First-principles data

| Formula | Space group | System | Functional | Electron band mass [m0] |
|---|---|---|---|---|
| TaSbO5 | I4mm | - | r²SCAN | 1.00 |
| GaS | P63mc, No. 186 | - | LDA | 0.17 |
| Tl3AsS3 | R3m, No. 160 | pressurized to 1.5 GPa | PBE | 0.37 |
| chalcopyrite ZnSiAs2 | I-42d | -3% biaxial strain in the (100) plane | PBEsol+U | 0.34 |